DFT results

crystal; symmetry; method; result
LaLiF4; P4/mmm, tetragonal; HSE; energy of formation -3.82 eV per atom
ordered ScSe0.2S0.8; Immm, orthorhombic; r²SCAN; longest distance from S to its first shell of neighbours 2.636 Å